AgCu2SbSe4 (I-42m), substitutional gold on the silver site (AuAg), 1-in-4 replacement / r2SCAN+SOC / N(E) within ~0.4 eV of E_F 0.250 states/eV per atom
PdNi2Si4 (R-3m) / HSE06 hybrid DFT (remark: doubtful) / N(E) within ~0.4 eV of E_F 0.207 states/eV per atom
La2P3Rh4Sc (P-4m2), substitutional antimony on the phosphorus site (SbP) (8-fold site), 1-in-12 replacement / HSEsol / N(E) within ~0.4 eV of E_F 0.386 states/eV per atom
GaIn3P2Sb2 (Pm), substitutional aluminum on the indium site (AlIn) (site 1 of 3), 1-in-12 replacement / HISS / N(E) within ~0.4 eV of E_F 0.036 states/eV per atom
Hf5Si3 (P6_3/mcm), substitutional lithium on the silicon site (LiSi), 1-in-12 replacement / HSE06 hybrid DFT / N(E) within ~0.4 eV of E_F 0.378 states/eV per atom
C15 Al2Sc (Fd-3m), neutral vacancy on the scandium sublattice (VSc), supercell of 24 atoms / r2SCAN meta-GGA / N(E) within ~0.4 eV of E_F 0.459 states/eV per atom
La2Rh4CuSn3 (P-4m2), neutral Sn interstitial, 30-atom cell / BEEF-vdW / N(E) within ~0.4 eV of E_F 0.587 states/eV per atom
Ge4Sn3 (R-3m), substitutional arsenic on the germanium site (AsGe) (site 2 of 4), 1-in-24 replacement / r2SCAN+D3(BJ)-ATM / N(E) within ~0.4 eV of E_F 0.132 states/eV per atom
IrV3Zr2 (P6_3/mmc) / HSE06 hybrid DFT / N(E) within ~0.4 eV of E_F 0.602 states/eV per atom
AuCuSi2Sr (I-4m2), substitutional zinc on the copper site (ZnCu), 1-in-5 replacement / r2SCAN meta-GGA / N(E) within ~0.4 eV of E_F 0.287 states/eV per atom
Al2Cu2HfPd2Ti (P-4m2) / DFT (PBEsol) / N(E) within ~0.4 eV of E_F 0.443 states/eV per atom
O2Zr3 (R-3c) / r2SCAN meta-GGA / N(E) within ~0.4 eV of E_F 0.264 states/eV per atom
Ni2Si2Zr (I4/mmm) / HISS / N(E) within ~0.4 eV of E_F 0.360 states/eV per atom
NbO6Sr2V (C2/m), substitutional lanthanum on the strontium site (La_{Sr}), 1-in-6 replacement / DFT (PBEsol) / N(E) within ~0.4 eV of E_F 0.352 states/eV per atom / spin polarization P close to the Fermi level 43.60 % / cell spin magnetic moment 4.77 μ_B / highest spin moment of any atom 1.160 μ_B
F3PdTl (Pm-3m), neutral thallium-on-palladium antisite (TlPd), supercell of 40 atoms / mTASK / N(E) within ~0.4 eV of E_F 0.199 states/eV per atom
CuPt6W (P4/mmm), substitutional gold on the copper site (AuCu), 1-in-4 replacement / HSE06 hybrid DFT / N(E) within ~0.4 eV of E_F 0.475 states/eV per atom
Ag4AlIn3Sr2 (P-4m2), neutral indium-on-silver antisite (InAg) (site 1 of 3), supercell of 30 atoms / DFT (PBEsol) / N(E) within ~0.4 eV of E_F 0.477 states/eV per atom
Ba2Ga4In3Sn (P-4m2), neutral gallium self-interstitial (Ga_{i}), supercell of 30 atoms / SG4 / N(E) within ~0.4 eV of E_F 0.350 states/eV per atom
Au4Ti3Zr (P4mm) / AM05 / N(E) within ~0.4 eV of E_F 0.621 states/eV per atom
Hf4Zr4C7N (Cm), neutral Hf vacancy (site 3 of 4), 48-atom cell / BEEF-vdW / N(E) within ~0.4 eV of E_F 0.282 states/eV per atom
TiTa2B4 (Immm) / r2SCAN meta-GGA / N(E) within ~0.4 eV of E_F 0.182 states/eV per atom
LaY2Pd9 (P4/mmm), neutral N interstitial, 24-atom cell / HSE06 hybrid DFT / N(E) within ~0.4 eV of E_F 0.180 states/eV per atom
Cu3SbS4 (Pmn21), Mg substituting for Cu (site 1 of 2), 1 in 12 / r2SCAN meta-GGA / N(E) within ~0.4 eV of E_F 0.295 states/eV per atom
N4Nb2TaV (P-6m2), neutral vacancy on the vanadium sublattice (v_{V}), supercell of 32 atoms / DFT (PBEsol) / N(E) within ~0.4 eV of E_F 0.319 states/eV per atom / spin polarization P close to the Fermi level 16.54 % / cell spin magnetic moment 1.343 μ_B / highest spin moment of any atom 0.351 μ_B